Calculated properties

At the transition-state theory on rev-vdW-DF2//r2SCAN+rVV10 level, the reaction O-H* + Sn(OMe)4 → O-Sn(OMe)3* + MeOH (first ligand exchange) on α-cristobalite SiO2(101) with 4.9 single silanols per nm² (1.63 nm² cell) (remark: r2SCAN+rVV10 missed its lab check on barriers; the products lie above the transition state) shows a log10 of the rate constant of crossing the barrier in s⁻¹ (from the adsorbed state, 100 °C) of 8.7, a log10 of the rate constant of crossing the barrier in s⁻¹ (from the adsorbed state, 200 °C) of 9.5, a log10 of the rate constant of crossing the barrier in s⁻¹ (from the adsorbed state, 300 °C) of 10.0 and a log10 of the rate constant of crossing the barrier in s⁻¹ (from the adsorbed state, 400 °C) of 10.3.